Compound  Space group  Method  Formation enthalpy [eV/atom]
GaBAl2N4  P3m1  SevenNet-0 (machine-learned potential)  -0.92
W2HfO6  C2  PBEsol  -2.17